First-principles data

Crystal & System & Method & Remark & Result \\
\hline
gaseous TaF5(OMe2)⁻ & doublet, anion of: (dimethyl ether)pentafluorotantalum & ωB97X-D3(BJ) & - & zero-point energy 2.495 eV \\
F-doped amorphous In-Zn-O (one F_O, In:Zn = 1:3) & oxygen position formerly bound to zinc at 1.95, 1.98 and 2.01 Å and indium at 2.22 Å, Fermi level at the bottom of the conduction band, relative to half a molecule each of F$_2$ and O$_2$ & HISS & a learned potential made the glass; not checked against measurements; one site in one model & defect formation energy E^f[X^q] for q = +1 -0.03 eV \\